First-principles data

[In(C2H8N2)3]3+ cation in aqueous media, octahedral, singlet, ligand bound by 6 amine N; ligand, in any protonation state: ethylenediamine by B3LYP-D4/C-PCM with 12 explicit outer waters => ⟨r(In–N_amine)⟩ 2.291 angstrom, number of solute–outer water hydrogen bonds with the solute as donor 7, number of H-bonds accepted by the solute from the outer waters 0.00